crystal & case & theory & remark & result \\
\hline
(-111)-oriented monoclinic HfO$_{2}$ after surface hydroxylation (2.3 × 10¹⁴ terminal and 2.3 × 10¹⁴ bridging OH groups/cm²) & F atom (bonded to 3 Hf of the surface) of reacted NF3 (split into FN (on O) and 2 × F (on Hf)), coverage 0.76 per nm² & PBEsol ΔSCF on r2SCAN+rVV10 geometries & not checked against measurements; other products may be lower & F 1s core-electron binding energy shift (ΔCEBE) relative to F bound to N in an isolated NF$_{3}$ molecule -4.22 eV \\
α-cristobalite SiO2(101) with 4.9 Si-CH3 per nm² & F atom (in FXe; bonded to Xe) of reacted XeF2 (split into CH3FXe (with CH3 from the slab, with no bond to the surface) and F (on Si)), coverage 0.61 per nm² & r2SCAN ΔSCF on r2SCAN+rVV10 geometries & not checked against measurements; other products may be lower & F 1s core-electron binding energy shift (ΔCEBE) relative to F bound to Xe in an isolated XeF$_{2}$ molecule -4.23 eV; initial-state contribution to the fluorine 1s chemical shift from fluorine bonded to xenon in XeF$_{2}$ vapour -3.22 eV; final-state contribution to the F 1s core-level shift relative to F bonded to Xe in gas-phase XeF$_{2}$ -1.01 eV \\